According to r2SCAN, ZrMnPt6 (P4/mmm) has an intermediate principal plasma energy normalized to the largest of 1, a flat-surface solar absorptance of 41 %, a visible light transmittance of a film 10 nm thick of 13 %, a plasmonic FOM (−Re ε/Im ε) at 633 nm of 0.00, a reflectance at 633 nm of 58 % and a reflectance difference between polarizations at 633 nm of 1 points.
At the r2SCAN level, Mg2 Pd5 Y1 (I4/mmm) shows an intermediate principal plasma energy normalized to the largest of 0.87, a flat-surface solar absorptance of 42 %, a visible light transmittance of a film 10 nm thick of 27 %, a plasmonic FOM (−Re ε/Im ε) at 633 nm of 0.00, a reflectance at 633 nm of 50 % and a reflectance difference between polarizations at 633 nm of 7 points.